First-principles data

PBE+D3(BJ) predicts that HfSSe (P3m1) has an a of 3.655 Å, a unit cell dimension c of 5.926 Å, a density of 7.012 g/cm3 and a mean distance to the closest neighbouring atom of 2.579 Å.

SevenNet-0 (machine-learned potential) predicts that InGaAlSb$_3$ (Cm) has a Voigt–Reuss–Hill shear modulus of 14.02 GPa, a VRH-averaged elastic modulus E of 37.74 GPa, a VRH Poisson's ratio of 0.346, a H$_V$ (empirical estimate) of 2.117 GPa, a longitudinal acoustic velocity (polycrystalline average) of 3.465 km s⁻¹ and a polycrystalline shear wave velocity of 1.682 km s⁻¹.

PET-OMAD-S (machine-learned potential) gives ordered W$_{0.5}$Mo$_{0.5}$O$_3$ (P6/mmm) a frequency of the lowest Γ-point optical mode (negative values denote imaginary frequencies) of -279.7 cm⁻¹.

MACE-MPA-0 (machine-learned potential) predicts that ZrNi$_3$GeSi$_3$ (Pm) (remark: without LO-TO splitting) has a highest Γ-point phonon frequency of 395 cm⁻¹.

DFT (LDA) predicts that La$_2$ZnZrO$_6$ (R$\bar{3}$) has a calculated lowest direct bandgap of 3.747 eV.

DFT-PBE predicts that a free-standing 2D crystal of ZrSnS$_4$ (constrained to the ZrSnSe$_4$ lattice) has a calculated lowest direct bandgap of 0.662 eV.

DFT-PBEsol gives Mn$_2$CoNi (P2/m) ((001)-plane biaxial strain: +1.2%) an a of 4.235 Å, a length of lattice vector b of 2.452 Å, a unit cell dimension c of 4.233 Å, a density of 9.119 g/cm3, a mean distance to the closest neighbouring atom of 2.443 Å and a min. Co–1NN distance of 2.443 Å.

DFT-PBEsol gives Ba$_2$NiCrO$_6$ (P4/mmm) a calculated band gap of 0.00 eV.

DFT-PBEsol gives MgMn$_6$Sn$_6$ (P6/mmm) ((0001) biaxial strain, ε$_∥$ = -1.5%, ε$_⊥$ = 0) a magnetic moment per atom of 1.00 μB per atom.

PBE+D3(BJ) predicts that NbPtSe$_4$ (P2/m) (P = 6 GPa) has a longest Nb–neighbour distance in the first coordination sphere of 2.585 Å and a change in cell volume of -9.256 %.

DFT-PBEsol gives Mo$_3$O (P$\bar{3}$1c) (P = 1.5 GPa) a change in cell volume of -0.548 %.

DFT-r2SCAN predicts that ordered In$_{0.75}$Al$_{0.25}$Sb$_{0.5}$As$_{0.5}$ (C2) ((100)-plane biaxial strain: +0.8%) has an a of 13.77 Å, a length of lattice vector b of 6.286 Å, a unit cell dimension c of 6.278 Å, a density of 5.232 g/cm3, a mean distance to the closest neighbouring atom of 2.602 Å and a min. In–1NN distance of 2.661 Å.

MACE-MPA-0 (machine-learned potential) predicts that W$_3$Mo$_2$CrN$_6$ (C2/m) ((001)-plane biaxial strain: +2.4%) has a V/N of 10.0 A^3/atom.

PET-OMAD-S+D3(BJ) (machine-learned potential) gives ordered CdS$_{0.5}$Te$_{0.5}$ (Cm) a V/N of 28.1 A^3/atom.

DFT-PBE gives Zr$_2$HfO$_6$ (P$\bar{3}$m1) (P = 7.5 GPa) an a of 3.578 Å, a unit cell dimension c of 8.765 Å, a density of 7.809 g/cm3, a mean distance to the closest neighbouring atom of 2.188 Å, a min. O–1NN distance of 2.181 Å and a longest O–neighbour distance in the first coordination sphere of 2.197 Å.

DFT (LDA) predicts that Y$_2$CoGa$_8$ (P4/mmm) has a V/N of 16.8 A^3/atom.

DFT-PBEsol predicts that LaGe$_2$SbTe$_5$ (P3m1) (remark: doubtful: it includes the strain energy of another functional's geometry) has a heat of formation of -0.46 eV per atom.

DFT-PBEsol gives Ni$_2$NCl (P3m1) a density of 5.423 g/cm3, a mean distance to the closest neighbouring atom of 1.907 Å, an a of 3.164 Å, a unit cell dimension c of 5.893 Å and an average first-shell bond length around the Ni site of 1.820 Å.

DFT-PBEsol predicts that ordered In$_{0.75}$Ga$_{0.25}$P$_{0.25}$As$_{0.75}$ (Pmm2) ((001)-plane biaxial strain: -3%) has a strain-induced change in total energy of 13.58 meV atom⁻¹ and a mean in-plane stress σ$_∥$ (positive = tensile) of -2.832 GPa.

DFT-PBEsol gives a sheet of InS (-1.2% uniaxial strain along a shortest lattice vector) a strain-induced change in total energy of 0.846 meV atom⁻¹ and an in-plane uniaxial stress (+ tensile, − compressive) of -0.701 N/m.

DFT-r2SCAN gives Ti$_4$CrFe$_2$Pt (R3m) (constrained to the Ti$_4$CrFe$_2$Ni lattice) (remark: doubtful) a DOS near E$_F$ (about ±0.2 eV) of 0.205 states/eV per atom.

DFT-PBE predicts that TaVSe$_5$ (I4mm) has a magnetic moment per atom of 0.13 μB per atom.

WC predicts that TiNbO$_4$ (I$\bar{4}$m2) has a magnetic moment per atom of 0.08 μB per atom.

DFT-PBEsol predicts that ZrAgGe (I4/mmm) has a density of 8.390 g/cm3, a mean distance to the closest neighbouring atom of 2.724 Å, an a of 3.876 Å, a unit cell dimension c of 14.32 Å and a mean Zr-site bond distance (CN = 5) of 2.771 Å.